Crystal, Symmetry, Case, Theory, Remark, N(E) within ~0.2 eV of E_F [states/eV per atom]
PtPdGe2, Pmn21, -, PBEsol, -, 0.256
Sn4Ni3, C2/m, "(110) surface plane, film thickness 7.7 Å", PBE, -, 0.675
Ta3NbC4, C2/m, "(010) surface, 4.7 Å film", PBEsol, -, 0.626
beta-tin-type InSb, I-4m2, "(100) surface, 14.5 Å film", PBEsol, -, 0.470
SnCuO2, P4mm, "atomically thin sheet, 1-layer", rev-vdW-DF2, doubtful, 0.246
NiB, Cmcm, "(001) surface plane, film thickness 6.0 Å", PBE, -, 0.345
NiPtMo, Imm2, "(100) surface plane, film thickness 4.0 Å", PBE, -, 1.209
ZrTiN2, P4/mmm, "(110) surface plane, film thickness 8.8 Å", r²SCAN+SOC, -, 0.422